Calculations on C₂₆H₂₆Br₂N₂S₃ [P1̄] with rVV10 yield an energy of formation of -0.09 eV/atom.

With PBEsol, we obtain for RbAsI4O12 [C2] an energy of formation of -0.71 eV/atom.

Calculations on Co4PtFe [Pmm2] with SevenNet-0 (machine-learned potential) yield an energy of formation of -0.04 eV/atom.

Calculations on In₆PAs₂Sb₃ [Cm] with N12 yield an energy of formation of -0.07 eV/atom.

Calculations on Pd₅ZnBi [P4/mmm] with r2SCAN yield an energy of formation of -0.30 eV/atom.

With SevenNet-0 (machine-learned potential), we obtain for Y4SnSiS2 [I-4m2] an energy of formation of -1.38 eV/atom.

With PBEsol, we obtain for ScCu₄As₂ [P4₂/mnm] an energy of formation of -0.38 eV/atom.

Calculations on ordered Sr₀.₅Ca₀.₅Ti₂O₅ [P1] with HSE06 yield an energy of formation of -3.28 eV/atom.

Calculations on ordered TiS₀.₂Se₁.₆Te₀.₂ [P3m1] with PET-MAD-S 1.6 (machine-learned potential) (remark: doubtful: it includes the strain energy of another functional's geometry) yield an energy of formation of -1.28 eV/atom.

Calculations on C₃H₂₀N₄O₁₀ [Fmm2] with rVV10 yield an energy of formation of -0.90 eV/atom.

With HSE06, we obtain for ordered Rb₀.₈Cs₀.₂H [R3̄m] an energy of formation of -0.18 eV/atom.

Calculations on InB₂NSb₂ [P3m1] with rMS-RPBEl yield an energy of formation of 0.27 eV/atom.

Calculations on Au₆CdAs [Pmm2] with r2SCAN yield an energy of formation of 0.02 eV/atom.

Calculations on Al₂In₂NPAs₂ [Aem2] with r2SCAN yield an energy of formation of -0.45 eV/atom.

With PBEsol, we obtain for LiLuCl4 [I41/a] an energy of formation of -2.10 eV/atom.

Calculations on Ba2SrCdTe4 [P2/m] with PET-OMat-S (machine-learned potential) yield an energy of formation of -1.34 eV/atom.

Calculations on GaPdMn2N [P4/mmm] with PET-OMat-S (machine-learned potential) (remark: not the ground state) yield an energy of formation of -0.22 eV/atom.

With revTPSS, we obtain for Sn₃MoSe₂Te₆ [P3m1] (remark: doubtful: it includes the strain energy of another functional's geometry) an energy of formation of -0.09 eV/atom.

With r2SCAN, we obtain for Sn₃Zn₂SeTe₄ [R3m] (remark: doubtful: it includes the strain energy of another functional's geometry) an energy of formation of -0.26 eV/atom.

With r2SCAN, we obtain for ordered CaIn₁.₅Ga₀.₅B₂O₇ [R3] an energy of formation of -2.42 eV/atom.

Calculations on Cs2SnBrCl3I2 [Amm2] with PET-OMat-S (machine-learned potential) yield an energy of formation of -1.43 eV/atom.

Calculations on K2CaI4 [I4/mmm] with MS-B86bl yield an energy of formation of -1.57 eV/atom.

Calculations on CoPdB₂ [Pmc2₁] with r2SCAN (remark: doubtful: it includes the strain energy of another functional's geometry) yield an energy of formation of -0.04 eV/atom.

With revTPSS, we obtain for ordered VSi₀.₅Ge₀.₅ [Pmmm] (remark: doubtful: it includes the strain energy of another functional's geometry) an energy of formation of -0.32 eV/atom.